Compound, Symmetry, System, Functional, Remark, Result
Rh-Co compound Rh3Co4, R3m, "(11-20) slab, slab thickness = 6.5 Å", DFT-r2SCAN, -, density of electronic states g(E) within roughly 0.2 eV on either side of the Fermi level 1.039 states/eV per atom; spin polarization near the Fermi level -42.98 %; largest local spin magnetic moment μ_spin 2.236 μ_B
PdZn3, I4/mmm, "(100) surface, 5.5 Å film", optB88-vdW, -, density of electronic states g(E) within roughly 0.2 eV on either side of the Fermi level 0.370 states/eV per atom
Ti-Nb-Ni-Zn compound TiNbNi2Zn2, P-3m1, -, N12, -, density of electronic states g(E) within roughly 0.2 eV on either side of the Fermi level 0.491 states/eV per atom
Ti2VN3 (titanium vanadium nitride), P2_1/m, "(010) slab, slab thickness = 4.4 Å", DFT-r2SCAN, -, density of electronic states g(E) within roughly 0.2 eV on either side of the Fermi level 0.645 states/eV per atom
Rh2ZnGe (rhodium zinc germanide), Fm-3m, "(110) slab, slab thickness = 10.6 Å", r²SCAN+D3(BJ)-ATM, -, density of electronic states g(E) within roughly 0.2 eV on either side of the Fermi level 0.355 states/eV per atom
Mg-Ag-Zn compound MgAgZn2, I-4m2, "(100) slab, slab thickness = 4.1 Å", r²SCAN+D3(BJ), doubtful, density of electronic states g(E) within roughly 0.2 eV on either side of the Fermi level 0.299 states/eV per atom
Nb-Mn compound Nb8Mn, I4/mmm, "(100) slab, slab thickness = 14.5 Å", optB88-vdW, -, density of electronic states g(E) within roughly 0.2 eV on either side of the Fermi level 1.049 states/eV per atom
Ir-Ni compound Ir3Ni, I4/mmm, "(100) slab, slab thickness = 9.4 Å", DFT-HSE06, -, density of electronic states g(E) within roughly 0.2 eV on either side of the Fermi level 0.869 states/eV per atom